Computed values

1. Cd<sub>3</sub>NaO<sub>6</sub>Sb (R-3c): r2SCAN theoretical E<sub>gap</sub> 1.37 eV
2. BLi<sub>2</sub>Pt<sub>3</sub> (P4<sub>3</sub>32): r2SCAN density ρ 12.95 g cm⁻³, decomposition energy ΔE<sub>d</sub> (compound minus competing phases) -2 meV per atom, cohesive energy E<sub>c</sub> 4.99 eV atom⁻¹, total DOS at the Fermi energy 0.31 per eV per atom
3. IrNbNi<sub>2</sub> (Pmmn): r2SCAN V/N 13.1 Å³ per atom
4. MoO<sub>8</sub>PoS (P3m1): r2SCAN+D4 V/N 13.3 Å³ per atom